Crystal; Symmetry; Case; Method; Volume [Å³/atom]
SnGeSe2; C2/m; -1% uniaxial strain along [0001]; PET-MAD-S 1.6 (machine-learned potential); 25